clean Ru(0001), surface Ru atom (bonded to 9 Ru, and to Al and C of the adsorbate; 0.1 Å above the adsorbate-free surface's top heavy atom; one of 2 alike) beside intact adsorbed AlHMe2, coverage 0.99 per nm² / r2SCAN ΔSCF on r2SCAN+rVV10 geometries (remark: its lab check passed, but had no case like this; at best metastable, as a reacted form is lower) / ruthenium 3d5/2 electron binding energy below the Fermi level after calibration against a single experimental peak: 279.69 eV / Ru 3d5/2 relative binding energy (substrate line set to zero): -0.31 eV / initial-state component of the Ru 3d5/2 binding energy shift with respect to the substrate line: -0.28 eV / relaxation contribution to the Ru 3d5/2 chemical shift with respect to the substrate peak: -0.03 eV